We ran PBE0-D3(BJ) on the gas-phase reaction AlH2(CH3) → AlH(CH2) + H2 (remark: not checked against measurements) and found that its reaction enthalpy at 298 K is 280.0 kJ/mol and its Δ_rS(298 K, 1 bar) is 109 J/(mol K). We ran HSE06//r²SCAN+rVV10 on initially bare bixbyite In2O3(111), after adsorbing 10.1 HCl per nm² (1.78 nm² cell) (remark: a rebuilt layer, which a real surface needn't reach) and found that its HOMO level of the slab's upper half relative to vacuum is -8.49 eV and its CBM of the slab's upper half vs. vacuum is -5.40 eV. We ran HSE06 on r²SCAN geometries on an O atom (bonded to 2 In and 1 Ga; 2.84 Å from the defect) at an O vacancy holding two H (charge 0; as two H on metals; the missing O was bonded to 1 In and 3 Zn; nearest metals Zn at 1.9 Å, Zn at 2.1 Å, In at 2.1 Å, Zn at 2.8 Å and Zn at 3.3 Å) in amorphous oxide with a metal composition of In:Ga:Zn = 3:1:1 (remark: such values missed their lab check; a learned potential made the glass) and found that its ¹⁷O NMR quadrupolar coupling parameter C_Q is 3.23 MHz. We ran RPBE//rev-vdW-DF2 on the BHCl2 adsorbate on Rh(111) (remark: the same calculation in rev-vdW-DF2 missed its lab check on binding energies) and found that its ΔG of adsorption at 200 °C and a pressure of 10 Pa, harmonic adsorbate model is 0.56 eV, its ΔG of adsorption at 300 °C and a pressure of 10 Pa, harmonic adsorbate model is 0.82 eV and its ΔG of adsorption at 400 °C and a pressure of 10 Pa, harmonic adsorbate model is 1.07 eV.